When La10Ge3Sb3 (space group P-62m, no. 189) is calculated with r2SCAN, the mean Bader basin volume (La) is 27.9 Å³, the mean Bader basin volume (Ge) is 36.8 Å³ and the mean Bader basin volume (Sb) is 40.2 Å³.

We ran r2SCAN on InGaN2 (space group Pmc21) and found that its elastic constant (C11) is 274 GPa, its elastic constant (C12) is 116 GPa, its elastic constant (C13) is 92.3 GPa, its elastic constant (C22) is 283 GPa, its elastic constant (C23) is 102 GPa and its elastic constant (C33) is 306 GPa.

When GaMg4Si3 (space group Pmm2, no. 25) is calculated with r2SCAN, the interband ε2 (0.5 eV) is 33, the interband ε2 (0.75 eV) is 12, the interband ε2 (1 eV) is 11, the interband ε2 (1.25 eV) is 11, the interband ε2 (1.5 eV) is 10 and the interband ε2 (2 eV) is 14.

We ran r2SCAN on Au6CuBa2Ge (space group R-3m, no. 166) and found that its mean Bader charge (Ba) is 1.42 e, its mean Bader charge (Cu) is 0.25 e, its mean Bader charge (Au) is -0.60 e and its mean Bader charge (Ge) is 0.50 e.

We ran r2SCAN on GaS (gallium monosulfide) (space group Pnnm, no. 58) and found that its energy of formation is -0.71 eV/atom. In the lab, GaS (P63/mmc) shows a formation enthalpy of -50 kcal/mol, or -1.08 eV/atom (298 K).

When ScSrRbCl6 (space group P-31c, no. 163) is calculated with r²SCAN+rVV10, the nearest neighbours (Sc–Cl) is 2.50 Å, the nearest neighbours (Sr–Cl) is 2.88 Å and the nearest neighbours (Rb–Cl) is 3.23 Å.

When TaTl5Se6 (space group C2/m, no. 12) is calculated with r²SCAN+rVV10, the states at the Fermi level is 0.25 per eV per atom.

We ran r2SCAN on Au2PtRh (space group P4mm, no. 99) and found that its mean Bader basin volume (Rh) is 14.1 Å³, its mean Bader basin volume (Pt) is 16.2 Å³ and its mean Bader basin volume (Au) is 17.0 Å³.